compound & symmetry & system & method & remark & result \\
\hline
Bi₄GeTe₇ & P3̄m1, no. 164 & - & PBE & - & hole mass (harmonic mean over directions) 0.082 m_e \\
ordered Hg₀.₂₅Mg₀.₇₅S₀.₅Se₀.₅ & P3m1, no. 156 & - & r²SCAN+D3(BJ) & - & lowest optical phonon at the zone centre (negative if imaginary) 28.50 cm⁻¹ \\
ordered Ge₀.₅Si₀.₅O₂ & C2, no. 5 & under 12 GPa & PBEsol & - & density 3.880 g/cm³; mean distance to the nearest neighbour 1.635 Å; shortest distance from Si to its first shell of neighbours 1.594 Å; longest distance from Si to its first shell of neighbours 1.627 Å; change in volume -24.68 % \\
Cd₃MgO₆Zn₂ & Cm, no. 8 & - & PBEsol+U & - & computed band gap 0.42 eV \\
B₃CrSc₄ & P6₃/mmc, no. 194 & - & PBE & - & volume 16.7 Å³ per atom \\
Ni3Au3Sn2 & Pm & +0.5% biaxial strain in the (001) plane & PBE & - & volume 16.5 Å³ per atom \\
ordered AlSe₀.₅S₀.₅ & P6̄m2, no. 187 & using the Ga₂SeS cell parameters & HSE06@PBE & - & computed band gap 1.81 eV \\
C₄PdPtRb₄ & C2/m, no. 12 & - & HSE06@PBE & - & computed band gap 2.22 eV \\
ordered Ta₀.₅Nb₀.₅As₀.₅P₀.₅ & Pmm2, no. 25 & +0.75% equibiaxial strain in (001) & PBE & doubtful & density of states within about 0.2 eV of the Fermi level 0.101 states/eV per atom \\
Fe₃Ge₆HfMn₃ & P2, no. 3 & uniaxially strained by +2% along [100], zero transverse strain & PBEsol & - & mean distance to the nearest neighbour 2.495 Å; shortest distance from Ge to its first shell of neighbours 2.459 Å; longest distance from Ge to its first shell of neighbours 2.721 Å \\
ordered Cd₀.₅Zn₀.₅S & P3m1, no. 156 & +2.4% equibiaxial strain in (101̄0) & PBE & - & mean electron mass 0.14 electron masses \\
ordered HgCl₀.₅I₀.₅ & I4mm, no. 107 & +3% [110] uniaxial strain & rev-vdW-DF2 & - & energy relative to the unstrained cell 2.138 meV/atom; uniaxial stress, positive in tension 0.748 GPa \\